DFT results

At the transition-state theory on optB88-vdW//r2SCAN+rVV10 level, bis(acetylacetonato)dicarbonylruthenium adsorbed on a full inhibitor layer of aniline (bound by aniline → C6H6N* + ½ H2; 4.5 per nm²), less one molecule per cell, on pristine TiN(100) (10 Pa gas pressure, 1.78 nm² cell) (remark: not checked against measurements; with estimated vibrations) shows a log10 of the equilibrium fractional coverage by the intact molecule, ignoring reactions (250 °C) of -5.6. At the transition-state theory on r2SCAN+rVV10 level, tricarbonyl(cycloheptatriene)molybdenum adsorbed on a full inhibitor layer of butylphosphonic acid (bound by BuPO3H2 → PC4H10O3* + ½ H2; 5.4 per nm²) on bare (110) face of tungsten (10 Pa gas pressure, 1.48 nm² cell) (remark: not checked against measurements; with estimated vibrations) shows a log10 of the equilibrium fractional coverage by the intact molecule, ignoring reactions (250 °C) of -8.5. At the transition-state theory on rev-vdW-DF2//r2SCAN+rVV10 level, RuO4 adsorbed on a full inhibitor layer of 1-octanethiol (bound by OctSH → C8H17S* + ½ H2; 6.1 per nm²) on bare (111) face of copper (10 Pa gas pressure, 1.48 nm² cell) (remark: not checked against measurements; with estimated vibrations) shows a log10 of the equilibrium fractional coverage by the intact molecule, ignoring reactions (250 °C) of -5.9. At the transition-state theory on r2SCAN+rVV10 level, hydridodimethylaluminium adsorbed on a full inhibitor layer of (dimethylamino)trimethylsilane (bound by SiMe3(NMe2) + H* → SiC3H9* + C2H7N; 2.8 per nm²) on a-SiO2 with an OH site density of 4.1 sites/nm² (10 Pa gas pressure, 1.45 nm² cell) (remark: not checked against measurements; one patch of a glass that a learned potential made; the slab has a lower form; with estimated vibrations) shows a log10 of the equilibrium fractional coverage by the intact molecule, ignoring reactions (250 °C) of -7.7.